DFT results

| Compound | Symmetry | Case | Theory | Remark | Result |
|---|---|---|---|---|---|
| VMnIrNi | Pmmm | ε_[100] = -1%, uniaxial | DFT (PBEsol) | doubtful | softest optical mode frequency at q = 0 (negative if unstable) 152.1 cm^-1 |
| Ge$_2$SnS$_2$Te | P3m1 | - | DFT (r2SCAN) | - | enthalpy of formation -0.18 eV/atom |
| Cu$_5$Sn | P2/m | - | DFT (PBEsol) | doubtful: it relaxed to a cell whose proportions differ from the given one's by over 8% | density of states within about 0.4 eV of the Fermi energy 0.288 states/eV per atom |
| BaZnOS | P63mc | - | DFT (PBEsol) | - | enthalpy of formation -1.83 eV/atom |
| Ag$_3$AuTeSe | R3 | (0001) biaxial strain, ε = +0.8% | DFT (PBEsol) | - | E$_{strain}$ 0.843 meV/atom; average in-plane stress (tensile positive) 0.733 GPa |
| Ti$_2$MoZn | Fm$\bar{3}$m | - | DFT (PBEsol) | - | theoretical VBM–CBM gap 0.00 eV |
| Ca3SbIBr2 | P4/mmm | - | SevenNet-0 (machine-learned potential) | - | bulk modulus 33 GPa |
| Be$_3$Hg$_2$ZnTe$_6$ | P3m1 | - | DFT (PBEsol) | - | enthalpy of formation -0.21 eV/atom |